Compound  Case  Functional  Remark  Quadrupole coupling C_Q of ⁷¹Ga [MHz]
amorphous Ga2O3  Ga atom (bonded to 4 O; 3.99 Å from the defect) at an O vacancy holding one H (charge +1; as H on metal; the missing O was bonded to 3 Ga; nearest metals Ga at 1.9 Å, Ga at 2.2 Å, Ga at 2.2 Å, Ga at 3.2 Å and Ga at 3.4 Å)  HSE06 on r2SCAN geometries  such values missed their lab check; a learned potential made the glass  13.6
a-Ga-Zn-O (cation ratio Ga:Zn = 2:1)  Ga atom (bonded to 5 O; to 4 O without the defect; 3.58 Å from the defect) at an O vacancy (charge +2; the missing O was bonded to 2 Ga and 1 Zn; nearest metals Ga at 1.9 Å, Ga at 2.2 Å, Zn at 2.5 Å, Ga at 3.4 Å and Ga at 3.5 Å)  HSE06 on r2SCAN geometries  such values missed their lab check; a learned potential made the glass  -16.8